| Formula | Symmetry | Functional | Result |
|---|---|---|---|
| SrTa2N4 | Cmcm | r²SCAN | Ta 5d electron count per atom (filled states) 2.6; occupied Ta 5d band center relative to the valence band maximum -3.84 eV; N 2p electron count per atom (filled states) 4.2; occupied N 2p band center relative to the valence band maximum -2.87 eV |
| BaAu2Se2 | I41/amd | r2SCAN+rVV10 | Ba 5p electron count per atom (filled states) 6.0; occupied Ba 5p band center relative to the valence band maximum -12.70 eV; Au 5d electron count per atom (filled states) 9.6; occupied Au 5d band center relative to the valence band maximum -2.87 eV; Se 4p electron count per atom (filled states) 5.0; occupied Se 4p band center relative to the valence band maximum -2.54 eV |
| C10H11NO3S | P-1 | r2SCAN+rVV10 | C 2p electron count per atom (filled states) 2.9; occupied C 2p band center relative to the valence band maximum -4.98 eV; H 1s electron count per atom (filled states) 0.7; occupied H 1s band center relative to the valence band maximum -5.43 eV; O 2p electron count per atom (filled states) 4.7; occupied O 2p band center relative to the valence band maximum -3.82 eV |
| Zr4TiFe5 | P4/mmm | r²SCAN | Zr 4d electron count per atom (filled states) 3.2; occupied Zr 4d band center relative to the Fermi level -2.06 eV; Ti 3d electron count per atom (filled states) 2.9; occupied Ti 3d band center relative to the Fermi level -1.74 eV; Fe 3d electron count per atom (filled states) 6.8; occupied Fe 3d band center relative to the Fermi level -1.90 eV |
| CsThS3 | C2/m | r2SCAN+rVV10 | Cs 5p electron count per atom (filled states) 6.0; occupied Cs 5p band center relative to the valence band maximum -8.31 eV; Th 6d electron count per atom (filled states) 2.2; Th 5f electron count per atom (filled states) 0.6; occupied Th 5f band center relative to the valence band maximum -1.60 eV; S 3p electron count per atom (filled states) 4.6 |
| Rh2WGa | P4/mmm | r²SCAN | Rh 4d electron count per atom (filled states) 8.3; occupied Rh 4d band center relative to the Fermi level -3.39 eV; W 5d electron count per atom (filled states) 4.8; occupied W 5d band center relative to the Fermi level -3.20 eV; Ga 4s electron count per atom (filled states) 1.0; occupied Ga 4s band center relative to the Fermi level -8.07 eV |
| Ca2Ni2Ge | C2/c | r²SCAN | Ni 3d electron count per atom (filled states) 9.0; occupied Ni 3d band center relative to the Fermi level -1.72 eV; Ge 4s electron count per atom (filled states) 1.6; occupied Ge 4s band center relative to the Fermi level -8.92 eV; Ge 4p electron count per atom (filled states) 3.7; occupied Ge 4p band center relative to the Fermi level -3.03 eV |
| Zr5TaSb2 | I4/mcm | r²SCAN | Sb 5p electron count per atom (filled states) 3.7; occupied Sb 5p band center relative to the Fermi level -3.55 eV |
| CaLa3Y3 | P-1 | r²SCAN | La 5d electron count per atom (filled states) 2.5; occupied La 5d band center relative to the Fermi level -0.95 eV; La 4f electron count per atom (filled states) 0.1; occupied La 4f band center relative to the Fermi level -0.57 eV; Y 4d electron count per atom (filled states) 1.9; occupied Y 4d band center relative to the Fermi level -0.82 eV |
| Mg3Ru2PdSn3 | P-62m | r²SCAN | Sn 5p electron count per atom (filled states) 3.1; occupied Sn 5p band center relative to the Fermi level -3.41 eV |
| Rb2LiCl3 | Cmcm | r2SCAN+rVV10 | Rb 4p electron count per atom (filled states) 6.0; occupied Rb 4p band center relative to the valence band maximum -8.53 eV; Cl 3p electron count per atom (filled states) 5.8; occupied Cl 3p band center relative to the valence band maximum -0.75 eV |
| Ba3AuSn3 | C2/m | r²SCAN | Sn 5p electron count per atom (filled states) 3.6; occupied Sn 5p band center relative to the Fermi level -1.63 eV |
| Y4NiSeS2 | P2/m | r²SCAN | S 3p electron count per atom (filled states) 4.7; occupied S 3p band center relative to the Fermi level -4.95 eV |
| Ba4SrSn5O15 | P4/mmm | r²SCAN | Ba 5p electron count per atom (filled states) 5.9; occupied Ba 5p band center relative to the valence band maximum -10.37 eV; Sn 5s electron count per atom (filled states) 0.6; occupied Sn 5s band center relative to the valence band maximum -6.77 eV; Sn 5p electron count per atom (filled states) 0.9; occupied Sn 5p band center relative to the valence band maximum -3.95 eV |
| LaAg7Al5 | Imm2 | r²SCAN | Al 3p electron count per atom (filled states) 2.5; occupied Al 3p band center relative to the Fermi level -3.62 eV |
| vanadium(III) oxyfluoride | P21/c | r2SCAN+U | V 3d electron count per atom (filled states) 3.1; occupied V 3d band center relative to the valence band maximum -2.43 eV; O 2p electron count per atom (filled states) 4.9; occupied O 2p band center relative to the valence band maximum -4.39 eV; F 2p electron count per atom (filled states) 5.7; occupied F 2p band center relative to the valence band maximum -6.53 eV |